Calculated properties

| Crystal | Space group | Case | Method | Remark | Result |
|---|---|---|---|---|---|
| tetragonal SrTiO3 | I4/mcm | Cd incorporated on the Ti sublattice, total spin moment of 0 μB in the 0 charge state and 1 μB in the -1 charge state | HISS | one charge is never the lowest (negative U); one vibration describes it poorly; depends on the cell's size; may include a distortion of the host itself; from an extrapolated curve; such values missed their lab check | Huang–Rhys factor on the q = 0 potential energy surface, starting from the q = -1 structure 60; Huang–Rhys factor on the q = -1 potential energy surface, starting from the q = 0 structure 150 |
| HfZrO4 | Pc | H–C complex (H(i)–C(O)), O site, 1 Hf + 2 Zr neighbours at a mean 2.11 Å, net moment 0 μB at charge +1 and 1 μB at charge 0 | DD-r2SCAN | a lower electronic state was found; one charge is never the lowest (negative U); one vibration describes it poorly; such values missed their lab check | Huang–Rhys factor on the q = +1 potential energy surface, starting from the q = 0 structure 38; energy of the effective phonon mode at charge +1, 1D configuration coordinate for the +1/0 transition 65 meV; energy of the effective phonon mode at charge 0, 1D configuration coordinate for the +1/0 transition 38 meV |
| alpha-quartz SiO2 | - | F–C complex (F(i)–C(Si)), total spin moment of 1 μB in the -2 charge state and 0 μB in the -3 charge state | HSE | it has rearranged away from the named sites; the pair isn't bound at some charges; an unsure charge correction; one vibration describes it poorly; such values missed their lab check | Huang–Rhys factor on the q = -2 potential energy surface, starting from the q = -3 structure 80; energy of the effective phonon mode at charge -2, 1D configuration coordinate for the -2/-3 transition 39 meV; energy of the effective phonon mode at charge -3, 1D configuration coordinate for the -2/-3 transition 42 meV |
| α-Ge | - | P–C complex (P(Ge)–C(Ge)), total spin moment of 0 μB in the +1 charge state and 1 μB in the 0 charge state | HISS | a lower electronic state was found; the pair isn't bound at some charges; one vibration describes it poorly; such values missed their lab check | Huang–Rhys factor on the q = +1 potential energy surface, starting from the q = 0 structure 26; energy of the effective phonon mode at charge +1, 1D configuration coordinate for the +1/0 transition 35 meV; energy of the effective phonon mode at charge 0, 1D configuration coordinate for the +1/0 transition 17 meV |
| sphalerite ZnSe | - | P incorporated on the Se sublattice, total spin moment of 0 μB in the +1 charge state and 1 μB in the 0 charge state | HSE | one vibration describes it poorly; from an extrapolated curve; such values missed their lab check | Huang–Rhys factor on the q = +1 potential energy surface, starting from the q = 0 structure 31 |
| beta-Si3N4 | P63/m | Hf on Si's site next to a vacancy of N, on the N site with 3 Si neighbours at a mean 1.73 Å, net spin 1 μB at charge +2 and 0 μB at charge +1 | HSE | one charge is never the lowest (negative U); one vibration describes it poorly; from an extrapolated curve; such values missed their lab check | Huang–Rhys factor on the q = +2 potential energy surface, starting from the q = +1 structure 44 |
| anatase TiO2 | I4_1/amd | N incorporated on the O sublattice, total spin moment of 1 μB in the +2 charge state and 0 μB in the +1 charge state, with a metastable structure in the +1 charge state | HISS | one charge is never the lowest (negative U); it has rearranged away from the named sites; a lower electronic state was found; one vibration describes it poorly; such values missed their lab check | Huang–Rhys factor on the q = +2 potential energy surface, starting from the q = +1 structure 58; energy of the effective phonon mode at charge +2, 1D configuration coordinate for the +2/+1 transition 23 meV; Huang–Rhys factor on the q = +1 potential energy surface, starting from the q = +2 structure 36; energy of the effective phonon mode at charge +1, 1D configuration coordinate for the +2/+1 transition 37 meV |
| InGaZnO4 | P2/m | O–Al complex (O(i)–Al(Zn)), cation-ordered structure, total magnetic moment 0 μB for q = +1 and 1 μB for q = 0, metastable configuration at q = +1 | r²SCAN | a lower electronic state was found; one charge is never the lowest (negative U); one vibration describes it poorly; such values missed their lab check | Huang–Rhys factor on the q = +1 potential energy surface, starting from the q = 0 structure 46; energy of the effective phonon mode at charge +1, 1D configuration coordinate for the +1/0 transition 32 meV; energy of the effective phonon mode at charge 0, 1D configuration coordinate for the +1/0 transition 31 meV |
| monoclinic HfO2 | - | Lu–In complex (Lu(Hf)–In(Hf)), total spin moment of 0 μB in the 0 charge state and 1 μB in the -1 charge state | r²SCAN | one charge is never the lowest (negative U); one vibration describes it poorly; from an extrapolated curve; such values missed their lab check | Huang–Rhys factor on the q = 0 potential energy surface, starting from the q = -1 structure 41 |
| β-SiC | - | F incorporated on the C sublattice, total spin moment of 1 μB in the +2 charge state and 0 μB in the +1 charge state | r²SCAN | one vibration describes it poorly; such values missed their lab check | Huang–Rhys factor on the q = +2 potential energy surface, starting from the q = +1 structure 33; energy of the effective phonon mode at charge +2, 1D configuration coordinate for the +2/+1 transition 27 meV; Huang–Rhys factor on the q = +1 potential energy surface, starting from the q = +2 structure 8.3; energy of the effective phonon mode at charge +1, 1D configuration coordinate for the +2/+1 transition 33 meV |
| α-Al2O3 | R-3c | Pt incorporated on the Al sublattice, total spin moment of 1 μB in the -4 charge state and 0 μB in the -5 charge state | HISS | it has rearranged away from the named sites; one charge is never the lowest (negative U); the same atoms are lower as another defect; an unsure charge correction; one vibration describes it poorly; such values missed their lab check | Huang–Rhys factor on the q = -4 potential energy surface, starting from the q = -5 structure 40; energy of the effective phonon mode at charge -4, 1D configuration coordinate for the -4/-5 transition 43 meV; Huang–Rhys factor on the q = -5 potential energy surface, starting from the q = -4 structure 47; energy of the effective phonon mode at charge -5, 1D configuration coordinate for the -4/-5 transition 50 meV; full width at half maximum of the emission band at 0 K for hole capture at charge -5 0.51 eV |
| ZrSiO4 | I41/amd | vacancy of Si, net spin 0 μB at charge -2 and 1 μB at charge -3, in a metastable form at charge -2 | r²SCAN | one charge is never the lowest (negative U); a lower electronic state was found; one vibration describes it poorly; such values missed their lab check | Huang–Rhys factor on the q = -2 potential energy surface, starting from the q = -3 structure 25; energy of the effective phonon mode at charge -2, 1D configuration coordinate for the -2/-3 transition 39 meV; Huang–Rhys factor on the q = -3 potential energy surface, starting from the q = -2 structure 130; energy of the effective phonon mode at charge -3, 1D configuration coordinate for the -2/-3 transition 35 meV |